Simulation summary

Formula & Space group & Functional & Remark & Result \\
\hline
tetragonal ordered Cd0.5Hg0.5Se & P-4m2, No. 115 & PBE & without LO-TO splitting & highest optical phonon frequency at Γ 175 1/cm \\
Pt2Pd2GeSi3 & Pm & PBEsol & - & volume 15 A^3/atom \\